When calcium nickel nitride (Ca$_2$NiN$_2$) (I4/mmm) is calculated with DFT (PBEsol) (remark: doubtful: it relaxed to a cell whose proportions differ from the given one's by over 8%), the net magnetic moment μ is 0.00 Bohr magnetons per atom. We ran PBEsol+SOC on CoNi$_2$Cu$_2$Al$_5$ intermetallic (P4mm) and found that its net magnetic moment μ is 0.05 Bohr magnetons per atom. When gadolinium nickel aluminum germanide (Gd$_3$NiAl$_3$Ge$_2$) (P$\bar{6}$2m) is calculated with DFT (r2SCAN), the net magnetic moment μ is 2.49 Bohr magnetons per atom. We ran DFT (PBEsol) on Pu$_2$Pt$_2$In intermetallic (P4/mbm) (remark: not the ground state) and found that its net magnetic moment μ is 2.03 Bohr magnetons per atom. When CaCoS$_2$O$_8$ (C2/m) (+1% uniaxial strain parallel to [100]) is calculated with DFT (PBEsol), the net magnetic moment μ is 0.25 Bohr magnetons per atom. We ran DFT-LDA on RuCo$_6$Ag$_3$ intermetallic (P3m1) and found that its net magnetic moment μ is 0.86 Bohr magnetons per atom. We ran mBJ on RbCrTe$_2$O$_8$ (P$\bar{3}$) and found that its net magnetic moment μ is 0.25 Bohr magnetons per atom. We ran DFT (PBEsol) on HfMnRhIr intermetallic (P$\bar{4}$2m) and found that its net magnetic moment μ is 1.17 Bohr magnetons per atom. We ran r²SCAN-L on sodium manganese bismuth oxide (Na$_3$Mn$_2$BiO$_6$) (C2/m) and found that its net magnetic moment μ is 0.00 Bohr magnetons per atom. When barium lanthanum iron sulfide (BaLa$_2$FeS$_5$) (I4/mcm) (FM ordering) is calculated with DFT (r2SCAN), the net magnetic moment μ is 0.44 Bohr magnetons per atom. We ran DFT (r2SCAN) on UNi$_2$B$_2$C (I4/mmm) (+2.25% uniaxial strain parallel to [110]) and found that its net magnetic moment μ is 0.00 Bohr magnetons per atom. We ran DFT (PBEsol) on TiNb$_2$Mn$_3$ intermetallic (P4/mmm) (+3.6% strain along the [001] axis, no transverse cell relaxation) and found that its net magnetic moment μ is 0.00 Bohr magnetons per atom. When MoIr$_2$Co intermetallic (Ama2) (+3% strain along the [100] axis, no transverse cell relaxation) is calculated with DFT (r2SCAN), the net magnetic moment μ is 0.35 Bohr magnetons per atom. When Ru$_2$Co$_3$Ni$_2$ intermetallic (R3m) is calculated with DFT (r2SCAN) (remark: not the ground state), the net magnetic moment μ is 1.15 Bohr magnetons per atom. When Pt2NiAgCo8 (P2/m) (+2% uniaxial strain along [010], other dimensions held) is calculated with DFT (PBEsol), the net magnetic moment μ is 1.27 Bohr magnetons per atom. We ran rVV10 on Co3Pt4Cu5 (P3m1) (on the lattice of Co3Ag4Cu5) and found that its net magnetic moment μ is 0.47 Bohr magnetons per atom. We ran WC on Fe$_3$Ir intermetallic (P4/mmm) and found that its net magnetic moment μ is 2.16 Bohr magnetons per atom. We ran hybrid DFT (HSE06) on UAs (P63/mmc) and found that its net magnetic moment μ is 1.50 Bohr magnetons per atom. We ran DFT (PBEsol) on Ba$_2$CoZnO$_2$S$_2$ (P3m1) (+3.6% biaxial strain parallel to (0001)) and found that its net magnetic moment μ is 0.38 Bohr magnetons per atom. When cesium erbium sulfide (CsErS$_2$) (R$\bar{3}$m) is calculated with r²SCAN+SOC, the net magnetic moment μ is 0.74 Bohr magnetons per atom. We ran DFT (PBEsol) on FeNi$_3$Pt$_4$ intermetallic (I4/mmm) and found that its net magnetic moment μ is 0.83 Bohr magnetons per atom. When MnB$_2$GeO$_6$ (R$\bar{3}$) (↑↓↑↓ spin stacking of (10$\bar{1}$0) planes) is calculated with DFT (r2SCAN), the net magnetic moment μ is 0.00 Bohr magnetons per atom. When VPd$_3$ intermetallic (Pm$\bar{3}$m) (tetrahedral spin order) is calculated with DFT-LDA, the net magnetic moment μ is 0.00 Bohr magnetons per atom. We ran r²SCAN+D3(BJ) on C12H12Br2Cl2CuN2 (P-1) (+1.5% biaxial strain in the (001) plane) and found that its net magnetic moment μ is 0.03 Bohr magnetons per atom.